Calculated properties

At the SCAN+rVV10 level, tetragonal intermetallic V₂Pd [P4/nmm] shows an energy of formation of -0.2 eV per atom.
At the PBEsol level, monoclinic ordered Ba₂Mg₁.₅Zn₀.₅Al [Cm] shows a density of states within about 0.4 eV of the Fermi level of 0.780 states/eV per atom, a shear modulus (Hill average) of 11.90 GPa, a Young's modulus (Hill average) of 30.47 GPa, a highest zone-centre vibration of the computed cell of 280.1 cm⁻¹, an energy of mixing from Ba2Zn2Al and Ba2Mg2Al in the Immm structure of 8.526 meV/atom and a Poisson's ratio (Hill average) of 0.281.
According to WC, Hf2Zr2CN3 [Pmm2] has a theoretical band gap of 0.0 eV.
At the HSE06 level, tetragonal Rb₂TeO₂F₄ [I4/m] shows an energy of formation of -2.1 eV per atom.
According to MACE-MPA-0 (machine-learned potential), cubic palladium copper antimonide (PdCu₄Sb) [F4̄3m] has a bulk modulus of 110 GPa.
According to PBEsol+SOC, tetragonal intermetallic Ti₄CuHg₃ [I4/mmm] has a density of states within about 0.4 eV of the Fermi level of 1.094 states/eV per atom, a largest spin moment on one atom of 0.517 μB and a largest orbital moment on one atom, in size of 0.007 μB.
According to r²SCAN, orthorhombic calcium indium bromide (CaInBr₃) [Cmcm] (remark: without LO-TO splitting) has a top optical phonon of 209 cm⁻¹.
According to MACE-MPA-0 (machine-learned potential), orthorhombic scandium gallium phosphide (Sc₂GaP) [Cmcm] (remark: without LO-TO splitting) has a top optical phonon of 357 cm⁻¹.